{"formula": "β-Si3N4", "sg": "P63/m", "case": "Er on Si's site, charge -1", "xc": "r²SCAN", "displacement of Er from the lattice site [Å]": 0.17}